Rh3Ir (space group Pm-3m, #221), uniaxial [001] strain of +3% by PET-OMat-S (machine-learned potential) → volume per atom 14 Å³/atom
ZrSi5N8 (space group F-43m) by PBE0 → calculated electronic band gap 5.3 eV
B2 CoAl (space group Pm-3m), +1.2% shear strain between [110] and [001] by LDA → wavenumber of the lowest-lying optical phonon at the Brillouin zone centre (negative if imaginary) 342.7 cm-1
Y2Fe2CSi2 (space group C2/m, #12), under 1.5 GPa by PET-OMat-S (machine-learned potential) (remark: without LO-TO splitting) → top zone-centre optical mode 871 cm-1
FeCdSn2SbAs3 (space group Cm, #8) by r2SCAN (remark: not the ground state) → electronic DOS in a window of about ±0.2 eV centered on the Fermi energy 0.112 states/eV per atom, spin polarisation near the Fermi level 9.22 %, maximum atom-resolved spin moment 3.259 μB
CdNbNi2 (space group P4/mmm) by WC (remark: doubtful) → ⟨v_F⟩ 3.707 10⁵ m/s
Be2Cd3STe4 (space group Imm2), at 2 GPa by r2SCAN (remark: without LO-TO splitting) → top zone-centre optical mode 541 cm-1
In7PAs5Sb (space group R3m, #160) by PET-OMat-S (machine-learned potential) (remark: metallic, and in good metals electrons carry most of the heat; the lattice part leaves out scattering by electrons, so may be too high) → wavenumber of the lowest-lying optical phonon at the Brillouin zone centre (negative if imaginary) 21.96 cm-1, mean phonon thermal conductivity κ_ph at a temperature of 300 K 7.410 W/m-K, κ_L perpendicular to c at 300 K 7.874 W/m-K, lattice thermal conductivity in the c direction at 300 K 6.482 W/m-K, κ_l,avg (300 K, no isotope scattering) 7.421 W/m-K
Mg2SeTe (space group R-3m), +1% uniaxial strain along [1-100] by HSE06 → wavenumber of the lowest-lying optical phonon at the Brillouin zone centre (negative if imaginary) 70.63 cm-1
InGa3N4 (space group P3m1) by vdW-DF3-opt1 → ΔE_f -0.4 eV atom⁻¹
In2Sc2Zr (space group I4/mmm, #139) by r2SCAN+SOC → ΔE_f -0.2 eV atom⁻¹
In3AsO4 (space group P63) by PBEsol (remark: doubtful) → ⟨ε_∞⟩ 7.660, static refractive index n(0) averaged over directions 2.768